First-principles data

We ran r²SCAN on CdGa4As4Se (space group R3m) and found that its rms thermal displacement of Cd atoms parallel to c at 298 K is 0.113 Å, its square root of the mean-square displacement (MSD) of Cd along an axis normal to c at 298 K is 0.141 Å, its rms thermal displacement of Ga atoms parallel to c at 298 K is 0.098 Å, its square root of the mean-square displacement (MSD) of Ga along an axis normal to c at 298 K is 0.097 Å, its rms thermal displacement of As atoms parallel to c at 298 K is 0.092 Å and its square root of the mean-square displacement (MSD) of As along an axis normal to c at 298 K is 0.091 Å.

We ran r²SCAN on Zn2MnS3 (space group Cc) and found that its root-mean-square displacement of zinc atoms along a at 298 K is 0.108 Å, its rms displacement u_rms of Zn along [010] at T = 298 K is 0.107 Å, its rms thermal displacement of Zn atoms parallel to c at 298 K is 0.107 Å, its root-mean-square displacement of manganese atoms along a at 298 K is 0.108 Å, its rms displacement u_rms of Mn along [010] at T = 298 K is 0.107 Å and its rms thermal displacement of Mn atoms parallel to c at 298 K is 0.112 Å.